Computed values

At the DFT-r2SCAN level, Sr2MgAu3Sn4 (P-4m2, #115) shows an imaginary part of the dielectric constant due to interband transitions at 3 eV of 13 and an imaginary part of the dielectric constant due to interband transitions at 5 eV of 5.1.

According to DFT-r2SCAN, SrCu2Al (P63/mmc, #194) has an imaginary part of the dielectric constant due to interband transitions at 3 eV of 3.1 and an imaginary part of the dielectric constant due to interband transitions at 5 eV of 4.2.

According to DFT-r2SCAN, Ca3MgIn (Cmcm, #63) has an imaginary part of the dielectric constant due to interband transitions at 3 eV of 7.4 and an imaginary part of the dielectric constant due to interband transitions at 5 eV of 2.2.

At the DFT-r2SCAN level, Mg2AuIn2 (I4/mmm, #139) shows an imaginary part of the dielectric constant due to interband transitions at 0.5 eV of 98, an imaginary part of the dielectric constant due to interband transitions at 0.75 eV of 62, an imaginary part of the dielectric constant due to interband transitions at 1 eV of 44, an imaginary part of the dielectric constant due to interband transitions at 1.25 eV of 44, an imaginary part of the dielectric constant due to interband transitions at 1.5 eV of 35 and an imaginary part of the dielectric constant due to interband transitions at 2 eV of 12.

At the DFT-r2SCAN level, Fe7Co2 (P-3m1, #164) shows an imaginary part of the dielectric constant due to interband transitions at 0.5 eV of 31, an imaginary part of the dielectric constant due to interband transitions at 0.75 eV of 26, an imaginary part of the dielectric constant due to interband transitions at 1 eV of 29, an imaginary part of the dielectric constant due to interband transitions at 1.25 eV of 26, an imaginary part of the dielectric constant due to interband transitions at 1.5 eV of 23 and an imaginary part of the dielectric constant due to interband transitions at 2 eV of 21.

According to DFT-r2SCAN, Ti2PdN (R3m, #160) has an imaginary part of the dielectric constant due to interband transitions at 3 eV of 16 and an imaginary part of the dielectric constant due to interband transitions at 5 eV of 9.2.

At the DFT-r2SCAN level, Np2Sb (P63/mmc, #194) shows an imaginary part of the dielectric constant due to interband transitions at 0.5 eV of 53, an imaginary part of the dielectric constant due to interband transitions at 0.75 eV of 53, an imaginary part of the dielectric constant due to interband transitions at 1 eV of 41, an imaginary part of the dielectric constant due to interband transitions at 1.25 eV of 30, an imaginary part of the dielectric constant due to interband transitions at 1.5 eV of 25 and an imaginary part of the dielectric constant due to interband transitions at 2 eV of 25.

According to DFT-r2SCAN, Ca3Ag2Zn4 (C2/m, #12) has an imaginary part of the dielectric constant due to interband transitions at 0.5 eV of 74, an imaginary part of the dielectric constant due to interband transitions at 0.75 eV of 30, an imaginary part of the dielectric constant due to interband transitions at 1 eV of 21, an imaginary part of the dielectric constant due to interband transitions at 1.25 eV of 18, an imaginary part of the dielectric constant due to interband transitions at 1.5 eV of 15 and an imaginary part of the dielectric constant due to interband transitions at 2 eV of 6.5.

At the DFT-r2SCAN level, La3Cu2Si4 (C2/m, #12) shows an imaginary part of the dielectric constant due to interband transitions at 3 eV of 13 and an imaginary part of the dielectric constant due to interband transitions at 5 eV of 9.6.

At the DFT-r2SCAN level, Ag5(SeO4)F2 (Amm2, #38) shows an imaginary part of the dielectric constant due to interband transitions at 0.5 eV of 0.00, an imaginary part of the dielectric constant due to interband transitions at 0.75 eV of 0.00, an imaginary part of the dielectric constant due to interband transitions at 1 eV of 1.5, an imaginary part of the dielectric constant due to interband transitions at 1.25 eV of 4.0, an imaginary part of the dielectric constant due to interband transitions at 1.5 eV of 2.0 and an imaginary part of the dielectric constant due to interband transitions at 2 eV of 0.63.

At the DFT-r2SCAN level, cubic Laves phase TiCo2 shows an imaginary part of the dielectric constant due to interband transitions at 3 eV of 24 and an imaginary part of the dielectric constant due to interband transitions at 5 eV of 8.0.

According to r2SCAN+rVV10, Ba4SnTeBr2 (P2/m) has an imaginary part of the dielectric constant due to interband transitions at 3 eV of 3.3 and an imaginary part of the dielectric constant due to interband transitions at 5 eV of 4.8.

According to DFT-r2SCAN, silver tellurate (Pbam, #55) has an imaginary part of the dielectric constant due to interband transitions at 3 eV of 1.4 and an imaginary part of the dielectric constant due to interband transitions at 5 eV of 2.4.

At the DFT-r2SCAN level, Ti2NiB2 (Cmmm, #65) shows an imaginary part of the dielectric constant due to interband transitions at 0.5 eV of 47, an imaginary part of the dielectric constant due to interband transitions at 0.75 eV of 29, an imaginary part of the dielectric constant due to interband transitions at 1 eV of 19, an imaginary part of the dielectric constant due to interband transitions at 1.25 eV of 21, an imaginary part of the dielectric constant due to interband transitions at 1.5 eV of 18 and an imaginary part of the dielectric constant due to interband transitions at 2 eV of 19.

According to DFT-r2SCAN, Ti4CuGaN2 (P-6m2, #187) has an imaginary part of the dielectric constant due to interband transitions at 0.5 eV of 41, an imaginary part of the dielectric constant due to interband transitions at 0.75 eV of 43, an imaginary part of the dielectric constant due to interband transitions at 1 eV of 42, an imaginary part of the dielectric constant due to interband transitions at 1.25 eV of 35, an imaginary part of the dielectric constant due to interband transitions at 1.5 eV of 23 and an imaginary part of the dielectric constant due to interband transitions at 2 eV of 18.

According to DFT-r2SCAN, Zr5Ga2Bi2 (Cmce, #64) has an imaginary part of the dielectric constant due to interband transitions at 3 eV of 12 and an imaginary part of the dielectric constant due to interband transitions at 5 eV of 12.